DFT results

MgZn4O5 (R3m), at 20 GPa
functional: r2SCAN
electron effective mass m*: 0.25 mₑ

palladium dioxide (Fm-3m)
functional: MACE-MPA-0 (machine-learned potential)
formation energy per atom: -0.2 eV/atom

Zn2SnGeO6 (R3)
functional: PBE
electron effective mass m*: 0.18 mₑ

double perovskite Ba2ScSbO6
functional: r2SCAN
bulk modulus B0: 154 GPa